First-principles data

ATS-type SiO2 at 300 K and 8 bar, CF4 alone; VASP (rev-vdW-DF2); barrier to molecular transport through the crystal 1.97 RT